First-principles data

ZnGaAlSe4 (I-4) by PET-OMat-S+D3(BJ) (machine-learned potential) -> bulk modulus K 43 GPa
Bi1 Ca1 Li1 (P4/nmm) by PBEsol -> bulk modulus K 35 GPa
ordered Sn₁.₅Ge₀.₅C (C222₁) by MACE-MPA-0 (machine-learned potential) -> bulk modulus K 91 GPa
C11 Si1 (Cm) by PET-OMat-S (machine-learned potential) -> bulk modulus K 352 GPa
In6P5As (Cm) by GFN1-xTB (tight binding) -> bulk modulus K 65 GPa
Fe6Co6PtNi (P4mm) by EAM (force field) -> bulk modulus K 189 GPa
hexagonal diamond silicon (P6₃/mmc) by CHGNet 0.3.0 (machine-learned potential) -> bulk modulus K 84 GPa [experimental value: Si (Fd-3m): bulk modulus = 99 GPa (experimental reference value)]
FePd9 (P-6m2) by PET-OMat-S (machine-learned potential) -> bulk modulus K 157 GPa